Ru [P63/mmc], ordered alloy with Cu on 1 of 16 Ru sites, neutral Ru15Cu cell of symmetry P-6m2, in tension along [0001], other stresses relaxed
functional: r2SCAN
remark: run without spin, though a magnetic state lies lower at the highest stress
interatomic distance for the most elongated Ru–Ru neighbor pair under 10% tensile strain: 2.904 angstrom
interatomic distance for the most elongated Ru–Ru neighbor pair under 12.5% tensile strain: 3.021 angstrom
interatomic distance for the most elongated Ru–Ru neighbor pair under 15% tensile strain: 3.115 angstrom
interatomic distance for the most elongated Ru–Ru neighbor pair under 17.5% tensile strain: 3.191 angstrom

•As≡Ga2Al dangling bond with an added F, near the Al<sub>2</sub>O<sub>3</sub>/GaAs(001) interface with As termination, 1.0 Å into the GaAs from interface 2, the lower As-terminated (001) face of GaAs against Al2O3
functional: r2SCAN
remark: one site in one model; one charge is only metastable; a lower structure may be missing; the passivant also bonds to other atoms; the passivant doesn't stay bonded at the defect; includes a wider rearrangement of the stack; the defect moves or rebonds away from this site; the same calculation in HSE06 missed its lab check
E<sub>t</sub> − E<sub>v</sub> (0/-1), GaAs: -0.23 eV